{"compound": "a-In-Ga-O (cation ratio In:Ga = 1:1)", "system": "O atom (bonded to 4 In; 2.68 Å from the defect) at interstitial H (charge -1; as H on metal; nearest metals Ga at 1.6 Å, In at 1.8 Å, Ga at 3.3 Å, In at 3.3 Å and In at 3.5 Å)", "method": "DFT (r2SCAN)", "remark": "not checked against measurements; a learned potential made the glass; usually not the lowest form at this charge; includes a lasting rearrangement of the glass; without the cell's charged background, about 0.2 eV higher per unit of positive charge; with the core hole its sign may differ", "initial-state O 1s core-level shift (CLS) from the mean O binding energy in the defect-free film [eV]": -0.20, "initial-state O 1s core-level binding energy shift relative to the same atom in the defect-free structure [eV]": -0.41}
{"compound": "solid C10H36N10Si2 (SMILES CN(C)N[SiH](NN(C)C)N(N(C)C)[SiH](NN(C)C)NN(C)C)", "system": "molecular solid, space group: P-1, formula units per primitive cell: 4", "method": "rev-vdW-DF2", "remark": "this method missed its lab check on differences between like compounds; this functional's sublimation energies depend on the pseudopotentials", "static energy of sublimation ΔE_sub, phonons and molecular vibrations excluded [kJ/mol]": 131.1, "latent heat of sublimation at 298 K, estimated by subtracting 2RT from the static energy [kJ/mol]": 126.1, "rigid-molecule static sublimation energy (in-crystal molecular geometry) [kJ/mol]": 138.6, "ΔE_intra (crystal conformation → relaxed gas-phase conformation) [kJ/mol]": -7.5}